Simulation summary

We ran r2SCAN on the 119Sn Mössbauer effect in Sn1 Ta2 in #139 and found that its Sn isomer shift δ (vs. CaSnO3 or SnO2) is 1.47 mm/s, its quadrupolar splitting for Sn is 0.37 mm/s, its electric field gradient (EFG) Vzz at tin nuclei is -4.47 ×10²¹ V/m² and its EFG asymmetry (Sn) is 0.00.
We ran r2SCAN+rVV10 on K2TlUS4 in P2/m and found that its CBM effective mass is 30.00 m_0.
We ran r2SCAN on Ga1 Mg5 Sc6 in #65 and found that its Js is 0.043 T and its spin polarisation at the Fermi level is -3 %.
When Ba1 Ga1 Ge1 Zn2 in #107 is calculated with r2SCAN, the magnitude of e²qQ/h at the Zn site is 8.81 MHz, the highest zero-field quadrupole resonance frequency of the Zn nuclei is 2.64 MHz, the electric field gradient (EFG) Vzz at gallium nuclei is 2.04 ×10²¹ V/m², the EFG asymmetry (Ga) is 0.00, the magnitude of e²qQ/h at the Ga site is 8.43 MHz and the highest zero-field quadrupole resonance frequency of the Ga nuclei is 4.21 MHz.